formula & case & theory & remark & result \\
\hline
bare zinc-blende ZnS(110) & Hf atom (bonded to 4 Cl, and to 2 S and Zn of the surface) of intact adsorbed HfCl4, adsorbed at a surface density of 0.82 × 10¹⁴ per cm² & r2SCAN+rVV10 & - & shortest Hf-Cl bond distance 2.31 Å; maximum Hf–Cl bond length 2.49 Å; Hf–S bond length to the surface 2.83 Å; Hf–Zn bond length to the surface 3.06 Å; height h above the top non-H atom of the adsorbate-free slab 2.1 Å \\
bare bixbyite Y2O3(111) & Hf atom (in Cl3Hf; bonded to 3 Cl, and to 3 O of the surface) of reacted HfCl4 (split into Cl3Hf (on O and Y) and Cl (on Y)), coverage 0.52 per nm² & r2SCAN+rVV10 & other products may be lower & shortest Hf-Cl bond distance 2.37 Å; maximum Hf–Cl bond length 2.73 Å; distance from Hf to the nearest surface O atom 2.03 Å; d_max(Hf–O) to the surface 2.15 Å; height h above the top non-H atom of the adsorbate-free slab 1.0 Å \\
bare w-ZnO(10-10) & Hf atom (bonded to 4 Cl, and to 2 O of the surface) of intact adsorbed HfCl4, adsorbed at a surface density of 0.75 × 10¹⁴ per cm² & r2SCAN+rVV10 & - & shortest Hf-Cl bond distance 2.54 Å; maximum Hf–Cl bond length 2.57 Å; Hf–O bond length to the surface 2.01 Å; height h above the top non-H atom of the adsorbate-free slab 1.3 Å \\